Relaxed structures from a DFT study of these cases:
- As on Ga's site with added H near the interface of Al2O3 on cation-terminated In0.5Ga0.5As(001)
- As on Ga's site near the interface of Al2O3 on cation-terminated In0.5Ga0.5As(001)

They can include metastable forms and reference structures, such as a clean host or a free molecule. Learned potentials proposed many of the starting structures, and made any amorphous part.

A periodic cell (Al58As49Ga27H3In28O98, charge +1), relaxed in r2SCAN:
263
Lattice="11.849 0 0 0 11.7451 0 0.4268 0.5867 31.418" pbc="T T T"
In 6.526 5.669 0.011
In 0.492 0.122 0.079
Ga 9.094 3.162 0.097
Ga 2.683 3.338 0.248
O 7.899 10.619 0.155
In 11.44 6.628 0.28
In 6.148 0.08 0.483
Ga 2.925 9.17 0.855
Ga 8.997 9.297 0.872
As 4.411 4.76 1.512
As 7.674 1.832 1.662
As 10.276 4.726 1.658
As 7.556 7.483 1.747
As 1.718 1.682 1.828
As 1.571 7.472 1.832
As 10.582 10.796 1.893
As 4.439 10.629 2.007
In 0.078 3.233 3.11
In 5.955 3.29 3.076
Ga 9.055 0.388 3.224
Ga 3.137 6.092 3.187
Ga 8.911 6.088 3.24
In 6.028 8.975 3.285
In 0.119 9.128 3.318
Ga 3.039 0.356 3.398
As 1.732 4.637 4.622
As 7.678 10.551 4.613
As 4.504 1.806 4.71
As 10.35 1.853 4.711
As 7.559 4.641 4.694
As 4.374 7.594 4.731
As 10.333 7.582 4.667
As 1.726 10.552 4.797
In 6.083 0.253 6.119
Ga 3.081 3.22 6.146
In 0.143 6.134 6.092
Ga 9.004 9.09 6.119
In 11.927 0.32 6.156
Ga 8.966 3.241 6.178
In 6.019 6.145 6.171
Ga 3.073 9.081 6.224
As 7.642 1.729 7.631
As 1.72 1.754 7.618
As 4.428 4.67 7.635
As 10.386 4.694 7.598
As 1.694 7.593 7.633
As 7.637 7.641 7.604
As 4.475 10.556 7.623
As 10.352 10.555 7.611
Ga 9.038 6.182 9.034
Ga 3.084 0.268 9.059
Ga 9.009 0.273 9.093
In 6.036 3.197 9.085
In 11.96 3.21 9.084
Ga 3.067 6.128 9.079
In 6.05 9.088 9.105
In 11.942 9.079 9.074
As 4.44 1.717 10.547
As 7.686 4.7 10.48
As 4.448 7.572 10.536
As 1.708 10.544 10.524
As 10.389 1.728 10.573
As 1.703 4.681 10.563
As 10.378 7.603 10.572
As 7.656 10.551 10.572
Ga 3.059 9.039 11.945
In 11.983 0.241 12.042
In 6.071 0.295 12.023
Ga 3.064 3.184 11.978
Ga 9.038 3.274 11.972
In 6.111 6.138 11.973
Ga 9.014 9.074 12.023
In 11.982 6.144 12.059
As 7.652 1.865 13.434
As 4.542 4.597 13.384
As 4.436 10.482 13.373
As 1.706 1.763 13.5
As 10.361 4.712 13.544
As 1.739 7.622 13.529
As 7.663 7.59 13.503
As 10.378 10.501 13.514
Ga 9.006 0.371 14.808
Ga 3.234 6.091 14.779
Ga 3.09 11.927 14.805
In 6.025 9.071 14.88
In 6.016 3.183 15.029
In 11.866 3.159 15.006
Ga 9.023 6.19 15.06
In 11.888 8.959 15.063
As 2.056 4.411 16.168
As 4.656 1.316 16.325
As 1.678 10.609 16.332
As 7.491 10.782 16.253
As 4.51 7.513 16.38
As 10.364 1.622 16.503
As 7.687 4.575 16.522
As 10.334 7.545 16.706
As 9.587 9.977 17.158
Ga 3.191 2.675 17.61
Ga 2.984 8.99 17.586
In 6.433 6.442 17.803
In 0.415 0.469 17.998
Ga 8.898 2.887 18.023
In 1.614 5.776 18.196
O 1.509 7.858 18.201
H 8.454 7.977 18.158
In 6.218 12.075 18.35
O 1.642 2.126 18.567
O 7.616 8.008 18.652
O 8.942 10.302 18.874
O 7.892 1.548 18.956
O 4.326 3.304 18.955
H 9.67 3.745 19.056
O 3.607 9.709 19.07
O 3.322 5.986 19.517
O 4.451 0.665 19.647
Al 0.852 8.336 19.725
O 0.768 4.653 19.762
Al 4.582 4.794 19.803
O 6.01 5.836 19.785
O 6.185 10.416 19.817
Al 7.61 9.332 19.927
O 11.314 9.339 19.912
O 11.686 11.797 19.961
Al 1.175 2.949 20.065
Al 10.199 10.761 20.113
Al 4.354 10.724 20.214
Al 4.403 2.218 20.603
O 11.775 7.066 20.616
Al 8.009 1.532 20.774
O 11.483 2.549 20.825
O 6.29 2.27 20.929
O 2.199 8.322 20.874
Al 3.082 6.846 21.03
O 9.567 0.513 21.097
O 2.608 2.913 21.091
Al 0.427 5.534 21.246
O 9.19 9.521 21.164
O 7.087 8.186 21.276
O 4.726 4.044 21.396
Al 6.157 6.697 21.359
Al 10.823 8.409 21.427
O 8.58 3.133 21.544
Al 11.446 0.885 21.643
O 3.298 10.588 21.802
Al 10.308 3.318 21.963
Al 6.742 3.72 21.961
O 2.102 5.659 21.963
O 4.521 6.911 21.98
O 7.362 12.022 21.991
O 4.319 1.211 22.205
O 10.911 4.973 22.225
O 1.266 0.907 22.399
Al 3.065 4.08 22.438
O 6.905 5.469 22.393
Al 2.132 9.277 22.387
O 9.79 7.482 22.522
O 12.116 9.101 22.5
Al 8.324 8.572 22.553
Al 5.985 1.134 22.682
Al 8.953 11.569 22.847
Al 2.895 12.064 22.827
O 10.83 11.418 22.957
O 11.028 2.311 23.239
O 6.518 2.74 23.413
Al 10.233 6.092 23.522
O 1.6 3.756 23.606
O 2.835 8.095 23.562
O 4.144 4.752 23.717
O 8.566 9.993 23.654
Al 1.083 2.052 23.805
Al 3.787 6.565 23.836
Al 11.81 10.271 23.817
O 7.577 7.73 23.933
O 8.851 1.22 23.991
O 1.802 10.356 24.003
Al 7.182 6.041 24.101
O 8.909 5.233 24.262
O 6.18 0.498 24.425
O 2.809 1.27 24.369
O 11.743 6.392 24.421
Al 7.338 1.815 24.657
Al 1.169 5.129 24.726
O 5.3 6.854 24.688
Al 10.325 1.73 24.937
Al 2.41 8.99 25.036
Al 8.209 8.986 25.134
O 12.1 1.454 25.235
Al 5.033 4.572 25.242
O 2.612 5.983 25.235
O 11.029 9.608 25.237
O 6.776 4.791 25.278
O 6.385 9.591 25.403
O 9.51 7.606 25.558
Al 8.535 4.184 25.726
Al 11.417 7.809 25.709
O 10.256 3.409 25.778
Al 3.695 1.436 25.905
Al 5.426 8.193 25.868
Al 6.092 11.251 25.9
O 4.64 2.985 25.981
O 7.85 2.563 26.106
O 3.742 8.771 26.148
O 1.259 8.353 26.178
O 9.761 0.538 26.296
O 1.045 4.322 26.307
O 4.577 11.796 26.578
O 8.615 9.742 26.715
Al 10.306 10.548 26.723
Al 0.746 1.074 26.857
O 4.531 5.353 26.868
Al 2.626 5.123 27.021
O 11.165 6.589 27.05
O 6.598 7.488 27.049
O 2.401 1.499 27.141
Al 11.428 3.702 27.108
Al 9.399 6.681 27.062
O 12.107 11.199 27.071
O 6.96 12.092 27.232
O 8.735 5.077 27.266
Al 8.474 1.312 27.407
Al 2.618 8.127 27.559
Al 4.863 3.672 27.751
O 11.551 2.098 27.871
O 1.934 6.487 27.963
Al 7.644 8.862 28.047
Al 5.615 6.348 28.091
O 3.111 3.828 28.209
O 10.837 9.473 28.217
O 4.189 7.585 28.349
O 6.063 9.726 28.424
Al 5.428 12.123 28.392
O 4.924 2.109 28.496
O 6.271 4.636 28.459
Al 12.13 6.237 28.455
O 8.878 7.495 28.468
O 8.802 2.7 28.559
Al 12.232 10.43 28.626
Al 8.016 4.25 28.732
O 11.774 4.525 28.697
O 1.982 9.543 28.664
Al 3.09 1.969 28.779
O 9.257 12.079 28.844
O 3.721 11.92 29.172
Al 10.595 1.424 29.253
Al 5.198 8.575 29.408
Al 10.004 8.5 29.473
O 8.445 9.527 29.531
O 6.192 7.128 29.716
O 11.448 7.213 29.683
O 11.779 11.789 29.725
Al 3.034 10.48 29.763
Al 8.099 11.184 29.818
O 1.722 2.153 29.924
O 6.534 12.033 29.856
Al 0.651 3.565 30.041
O 8.327 4.784 30.439
O 10.904 2.704 30.575
O 4.184 9.375 30.571
H 4.133 3.278 30.678
O 1.51 4.68 31.078
O 10.472 8.837 31.188
O 2.138 10.768 31.246

A periodic cell (Al58As49Ga27H3In28O98, net moment 1 μB), relaxed in r2SCAN:
263
Lattice="11.849 0 0 0 11.7451 0 0.4268 0.5867 31.418" pbc="T T T"
In 6.524 5.665 0.01
In 0.487 0.129 0.074
Ga 9.095 3.161 0.094
O 7.897 10.619 0.149
Ga 2.683 3.328 0.246
In 11.44 6.627 0.276
In 6.148 0.08 0.483
Ga 2.922 9.172 0.853
Ga 8.991 9.295 0.866
As 4.418 4.741 1.517
As 7.683 1.822 1.664
As 10.285 4.715 1.655
As 1.724 1.67 1.83
As 1.578 7.461 1.826
As 7.564 7.471 1.75
As 10.586 10.781 1.894
As 4.447 10.616 2.01
In 0.083 3.218 3.117
In 5.964 3.273 3.086
Ga 9.061 0.369 3.23
Ga 3.144 6.076 3.19
Ga 8.921 6.069 3.244
In 6.034 8.959 3.293
In 0.124 9.109 3.322
Ga 3.046 0.337 3.403
As 1.744 4.614 4.627
As 7.689 10.527 4.621
As 4.518 1.778 4.716
As 10.364 1.826 4.717
As 7.576 4.615 4.701
As 10.352 7.548 4.673
As 4.387 7.567 4.736
As 1.739 10.525 4.802
In 6.092 0.222 6.138
In 0.158 6.1 6.116
Ga 9.017 9.052 6.123
In 0.092 0.289 6.169
Ga 3.095 3.19 6.155
Ga 8.981 3.207 6.193
In 6.034 6.116 6.183
Ga 3.085 9.049 6.237
As 1.74 1.718 7.626
As 7.663 1.687 7.646
As 4.449 4.631 7.64
As 10.404 4.65 7.618
As 7.655 7.608 7.613
As 4.492 10.513 7.64
As 10.376 10.5 7.608
As 1.723 7.55 7.651
Ga 3.099 0.227 9.08
Ga 9.027 0.199 9.097
In 0.131 3.16 9.112
In 6.057 3.162 9.101
Ga 3.102 6.082 9.106
Ga 9.055 6.144 9.054
In 6.066 9.04 9.133
In 11.965 9.033 9.095
As 7.7 4.669 10.494
As 1.736 10.488 10.543
As 10.419 1.627 10.564
As 4.471 1.67 10.553
As 1.73 4.637 10.576
As 4.49 7.514 10.575
As 10.403 7.557 10.592
As 7.681 10.488 10.6
Ga 9.062 3.184 11.922
In 6.089 0.238 12.047
Ga 3.094 3.132 11.991
Ga 3.089 8.985 11.98
In 0.174 6.11 12.087
In 6.161 6.101 12.054
Ga 9.034 9.002 12.072
In 11.992 11.89 12.088
As 7.669 1.834 13.42
As 4.54 4.562 13.413
As 4.488 10.408 13.406
As 1.756 1.667 13.479
As 10.438 4.541 13.461
As 7.761 7.502 13.607
As 1.753 7.602 13.569
As 10.386 10.414 13.584
Ga 9.044 0.373 14.815
Ga 3.236 6.061 14.828
Ga 3.111 11.85 14.829
In 6.004 3.115 15.034
In 12.015 3.119 15.003
Ga 9.15 5.914 15.041
In 6.095 9.029 14.951
In 11.863 8.848 15.187
As 2.032 4.49 16.271
As 7.439 10.904 16.256
As 4.591 1.329 16.356
As 4.557 7.474 16.412
As 1.689 10.539 16.354
As 10.428 1.616 16.485
As 7.678 4.505 16.523
As 10.401 7.204 16.704
As 9.454 10.114 17.264
Ga 3.161 2.766 17.615
Ga 2.972 8.876 17.623
In 0.587 5.886 17.834
In 6.513 6.442 17.831
In 0.454 0.441 18.011
Ga 8.924 2.865 17.998
H 8.497 8.056 18.137
O 1.458 7.838 18.196
In 6.177 0.388 18.374
O 1.624 2.144 18.552
O 7.672 8.054 18.663
O 4.362 3.298 18.948
O 7.888 1.577 18.959
H 9.721 3.73 19.012
O 8.855 10.476 18.971
O 3.535 9.715 19.076
O 3.389 6.024 19.476
O 4.41 0.673 19.659
O 0.684 4.716 19.662
Al 0.85 8.361 19.716
Al 4.578 4.828 19.758
O 6.079 5.808 19.796
O 6.133 10.427 19.814
Al 7.585 9.382 19.941
O 11.299 9.375 19.899
Al 1.15 3.032 20.003
O 11.688 11.831 19.982
Al 10.198 10.81 20.144
Al 4.313 10.725 20.202
Al 4.378 2.248 20.581
O 11.727 7.101 20.586
Al 8.014 1.562 20.774
O 11.489 2.592 20.816
O 6.278 2.261 20.929
Al 3.089 6.845 20.939
O 2.176 8.324 20.883
O 2.583 2.974 21.046
O 9.578 0.565 21.128
Al 0.423 5.569 21.177
O 9.195 9.551 21.188
Al 6.141 6.719 21.349
O 7.078 8.215 21.28
O 4.737 4.06 21.372
Al 10.804 8.44 21.414
O 8.569 3.171 21.525
Al 11.453 0.935 21.648
O 3.28 10.605 21.808
Al 10.302 3.353 21.939
Al 6.693 3.755 21.929
O 2.086 5.68 21.914
O 4.502 6.949 21.972
O 7.364 12.036 21.987
O 4.296 1.254 22.201
O 10.921 5.004 22.197
O 1.268 0.943 22.401
Al 3.055 4.123 22.396
O 6.892 5.497 22.395
Al 2.121 9.282 22.383
O 9.782 7.505 22.526
O 12.099 9.124 22.495
Al 5.977 1.17 22.643
Al 8.318 8.596 22.557
Al 2.89 12.089 22.82
Al 8.952 11.596 22.851
O 10.831 11.457 22.981
O 11.022 2.347 23.227
O 6.509 2.774 23.391
Al 10.247 6.104 23.494
O 1.607 3.784 23.596
O 2.823 8.119 23.574
O 4.135 4.785 23.685
O 8.56 10.018 23.665
Al 1.09 2.086 23.799
Al 3.789 6.599 23.785
Al 11.803 10.288 23.815
O 7.567 7.753 23.94
O 8.841 1.252 23.99
O 1.785 10.372 24.012
Al 7.203 6.055 24.085
O 8.921 5.255 24.255
O 6.167 0.531 24.409
O 2.804 1.286 24.371
O 11.74 6.412 24.421
Al 7.322 1.852 24.635
Al 1.174 5.152 24.712
O 5.28 6.862 24.695
Al 10.324 1.752 24.918
Al 2.401 9.012 25.041
Al 8.204 9.007 25.137
O 12.099 1.493 25.23
Al 5.02 4.64 25.221
O 2.619 5.995 25.232
O 11.024 9.622 25.238
O 6.776 4.82 25.271
O 6.375 9.614 25.407
O 9.5 7.63 25.569
Al 8.53 4.203 25.718
Al 11.41 7.823 25.704
O 10.247 3.424 25.778
Al 3.699 1.471 25.893
Al 5.417 8.209 25.862
Al 6.087 11.281 25.879
O 4.628 3.034 25.962
O 7.836 2.583 26.097
O 1.253 8.368 26.186
O 3.736 8.795 26.155
O 9.763 0.556 26.286
O 1.04 4.345 26.298
O 4.579 11.828 26.571
O 8.61 9.765 26.719
Al 10.304 10.565 26.715
Al 0.748 1.094 26.843
O 4.531 5.384 26.874
Al 2.624 5.145 27.006
O 11.159 6.601 27.047
O 2.403 1.52 27.134
Al 11.427 3.717 27.097
Al 9.394 6.695 27.061
O 6.59 7.512 27.053
O 12.107 11.22 27.065
O 6.959 12.106 27.224
O 8.73 5.092 27.262
Al 8.473 1.328 27.388
Al 2.617 8.144 27.557
Al 4.862 3.697 27.73
O 11.555 2.114 27.866
O 1.934 6.502 27.962
Al 7.643 8.879 28.046
Al 5.611 6.367 28.092
O 3.109 3.848 28.2
O 10.841 9.487 28.213
Al 12.13 6.248 28.446
O 4.186 7.606 28.357
O 6.071 9.744 28.442
Al 5.431 12.147 28.381
O 4.925 2.132 28.477
O 8.804 2.711 28.549
O 6.271 4.652 28.457
O 8.875 7.507 28.47
Al 12.235 10.448 28.617
Al 8.013 4.26 28.724
O 11.774 4.537 28.692
O 1.984 9.565 28.664
Al 3.093 1.991 28.768
O 9.256 12.091 28.833
Al 10.592 1.437 29.239
O 3.728 11.941 29.17
Al 5.2 8.59 29.413
Al 10.008 8.512 29.467
O 8.453 9.541 29.528
O 6.187 7.137 29.724
O 11.451 7.221 29.678
O 11.776 11.801 29.72
Al 3.039 10.5 29.761
Al 8.098 11.198 29.808
O 1.726 2.162 29.918
O 6.537 12.059 29.85
Al 0.652 3.572 30.031
O 8.325 4.783 30.437
O 10.905 2.71 30.568
O 4.185 9.392 30.572
H 4.132 3.271 30.673
O 1.512 4.677 31.08
O 10.471 8.836 31.186
O 2.142 10.78 31.246

A periodic cell (Al58As49Ga27H3In28O98, charge +3), relaxed in r2SCAN:
263
Lattice="11.849 0 0 0 11.7451 0 0.4268 0.5867 31.418" pbc="T T T"
In 6.553 5.653 0.014
In 0.528 0.087 0.096
Ga 9.104 3.129 0.082
O 7.918 10.578 0.145
Ga 2.692 3.336 0.244
In 11.447 6.6 0.27
In 6.168 0.044 0.469
Ga 2.963 9.143 0.868
Ga 9.018 9.267 0.872
As 4.412 4.765 1.508
As 7.672 1.814 1.651
As 10.273 4.708 1.652
As 1.726 1.685 1.83
As 1.571 7.462 1.83
As 7.561 7.476 1.754
As 10.587 10.786 1.891
As 4.452 10.63 2.015
In 0.078 3.233 3.106
In 5.952 3.284 3.059
Ga 9.056 0.385 3.216
Ga 3.133 6.093 3.187
Ga 8.913 6.08 3.237
In 6.034 8.974 3.288
In 0.125 9.122 3.314
Ga 3.044 0.363 3.395
As 1.716 4.649 4.631
As 7.67 10.562 4.62
As 4.494 1.825 4.714
As 10.338 1.864 4.709
As 7.544 4.646 4.688
As 4.359 7.612 4.734
As 10.321 7.594 4.669
As 1.715 10.569 4.793
In 6.071 0.273 6.111
In 11.919 0.339 6.144
Ga 3.068 3.241 6.145
In 0.126 6.154 6.091
Ga 8.99 9.102 6.118
Ga 8.95 3.258 6.167
In 6.006 6.161 6.155
Ga 3.057 9.108 6.217
As 1.694 1.786 7.627
As 7.616 1.762 7.634
As 4.405 4.708 7.636
As 10.35 4.726 7.604
As 1.669 7.632 7.634
As 7.608 7.661 7.614
As 4.443 10.6 7.628
As 10.329 10.589 7.608
Ga 8.997 6.201 9.044
Ga 3.06 0.317 9.066
Ga 8.986 0.309 9.073
In 6.012 3.24 9.073
In 11.933 3.255 9.073
Ga 3.042 6.174 9.065
In 6.009 9.12 9.084
In 11.914 9.12 9.063
As 7.632 4.734 10.527
As 4.401 7.627 10.548
As 1.663 10.6 10.535
As 4.405 1.796 10.566
As 10.346 1.787 10.571
As 1.668 4.747 10.558
As 10.343 7.644 10.572
As 7.608 10.6 10.554
Ga 2.994 9.086 11.94
In 11.958 0.336 12.028
In 6.057 0.372 11.997
Ga 3.034 3.286 11.978
Ga 8.997 3.298 11.99
In 6.033 6.181 11.99
Ga 8.955 9.115 11.971
In 11.957 6.207 12.053
As 4.38 10.576 13.328
As 10.306 10.567 13.448
As 1.66 1.891 13.495
As 7.624 1.888 13.502
As 4.434 4.721 13.476
As 10.344 4.756 13.549
As 7.614 7.651 13.51
As 1.676 7.692 13.576
Ga 3.059 0.313 14.728
Ga 9.03 0.382 14.832
In 5.893 9.105 14.806
Ga 3.097 6.173 14.921
In 5.994 3.307 15.01
Ga 8.953 6.192 15.001
In 11.791 9.093 14.994
In 11.884 3.285 15.056
As 1.584 10.765 16.197
As 7.322 10.864 16.244
As 4.548 1.507 16.288
As 1.824 4.697 16.427
As 10.367 1.655 16.49
As 4.486 7.659 16.483
As 7.682 4.653 16.562
As 10.345 7.574 16.706
As 8.745 9.268 17.318
Ga 2.849 9.173 17.454
Ga 3.068 2.871 17.602
In 6.468 6.571 17.835
In 0.389 0.508 18.008
Ga 8.88 2.849 18.001
O 1.439 8.141 18.22
In 5.994 0.513 18.335
H 9.053 11.462 18.271
O 9.557 10.624 18.427
In 1.268 6.077 18.537
O 7.659 8.506 18.502
O 1.647 2.086 18.581
O 7.934 1.336 18.88
O 4.269 3.375 18.934
H 9.543 3.658 19.136
O 2.791 10.13 19.139
O 4.319 0.746 19.629
O 3.211 6.057 19.564
Al 1.338 9.13 19.674
O 0.793 4.5 19.84
Al 4.487 4.864 19.789
O 5.937 5.902 19.75
O 5.76 10.307 19.751
O 11.796 11.695 19.983
Al 1.206 2.837 20.113
O 11.433 9.274 20.141
Al 7.207 9.355 20.085
Al 10.266 10.669 20.197
Al 4.056 10.836 20.203
Al 4.409 2.289 20.611
O 12.083 6.844 20.55
Al 8.02 1.489 20.723
O 6.324 2.317 20.765
O 11.492 2.465 20.845
O 8.815 9.697 20.85
O 9.601 0.487 21.048
O 2.305 8.403 20.979
Al 2.987 6.825 21.12
O 2.628 2.842 21.151
Al 0.487 5.337 21.344
O 6.998 8.073 21.26
O 4.699 4.059 21.366
Al 6.082 6.591 21.405
O 8.607 3.059 21.529
Al 11.318 8.105 21.462
Al 11.483 0.826 21.662
Al 6.809 3.643 21.929
O 3.273 10.636 21.851
O 7.342 11.974 21.892
Al 10.32 3.249 21.996
O 4.469 6.829 22.023
O 2.126 5.591 22.076
O 4.372 1.199 22.185
O 10.898 4.911 22.272
O 9.917 7.502 22.347
O 1.282 0.871 22.437
O 6.914 5.383 22.369
Al 8.403 8.522 22.388
Al 3.096 4.03 22.492
Al 2.263 9.271 22.546
Al 6 1.014 22.715
O 0.452 8.929 22.672
O 10.873 11.228 22.803
Al 8.968 11.496 22.753
Al 2.928 12.116 22.858
O 11.034 2.205 23.245
O 6.568 2.624 23.35
Al 10.216 6.126 23.541
O 8.616 9.912 23.519
O 1.586 3.711 23.616
O 2.977 8.102 23.668
Al 1.081 2.016 23.839
O 4.189 4.674 23.758
O 7.692 7.647 23.794
Al 11.869 10.213 23.839
O 8.892 1.091 23.949
Al 3.831 6.504 23.883
Al 7.189 5.992 24.083
O 1.864 10.351 24.091
O 8.922 5.181 24.226
O 2.847 1.296 24.38
O 11.776 6.376 24.387
O 6.232 12.142 24.41
Al 7.392 1.721 24.623
Al 1.18 5.099 24.73
O 5.39 6.816 24.657
Al 10.327 1.658 24.963
Al 8.259 8.921 25.029
Al 2.476 8.985 25.131
O 12.106 1.353 25.236
O 6.81 4.714 25.248
O 2.632 5.939 25.233
O 11.052 9.569 25.236
Al 5.081 4.475 25.269
O 6.432 9.516 25.333
O 9.567 7.519 25.455
Al 8.565 4.13 25.702
Al 11.478 7.772 25.699
O 10.292 3.354 25.759
Al 3.727 1.388 25.932
Al 5.47 8.141 25.864
Al 6.132 11.162 25.909
O 7.91 2.49 26.047
O 4.701 2.906 26.008
O 1.298 8.318 26.213
O 3.802 8.709 26.226
O 1.062 4.276 26.302
O 9.77 12.223 26.301
O 8.643 9.658 26.638
O 4.605 11.726 26.551
Al 10.323 10.491 26.723
Al 0.767 1.01 26.867
O 4.555 5.299 26.855
Al 2.648 5.068 27.024
Al 9.429 6.639 27.01
O 11.194 6.557 27.027
O 6.618 7.425 27.038
O 2.42 1.447 27.143
Al 11.447 3.647 27.108
O 12.135 11.136 27.08
O 8.755 5.04 27.231
O 6.986 12.038 27.222
Al 8.49 1.273 27.416
Al 2.655 8.057 27.618
Al 4.887 3.621 27.777
O 11.564 2.039 27.867
O 1.949 6.424 27.97
Al 7.66 8.809 28.002
Al 5.634 6.308 28.106
O 3.132 3.773 28.204
O 10.845 9.431 28.21
O 4.208 7.501 28.415
O 8.907 7.46 28.41
O 6.061 9.675 28.355
Al 5.446 12.061 28.39
O 4.942 2.05 28.506
O 8.754 2.675 28.53
O 6.281 4.605 28.47
Al 12.138 6.19 28.451
Al 0.407 10.363 28.634
Al 8.03 4.237 28.722
O 11.779 4.478 28.687
O 2.004 9.476 28.695
Al 3.107 1.915 28.788
O 9.284 12.055 28.854
O 3.732 11.865 29.153
Al 10.659 1.342 29.272
Al 5.237 8.544 29.41
Al 10.006 8.453 29.455
O 8.446 9.486 29.484
O 6.266 7.118 29.705
O 11.452 7.172 29.67
O 11.821 11.723 29.736
Al 3.057 10.433 29.777
Al 8.124 11.141 29.811
O 6.546 11.961 29.847
O 1.733 2.112 29.923
Al 0.66 3.527 30.041
O 8.353 4.77 30.428
O 10.916 2.658 30.565
O 4.232 9.352 30.58
H 4.142 3.268 30.678
O 1.512 4.657 31.065
O 10.469 8.802 31.171
O 2.174 10.739 31.261
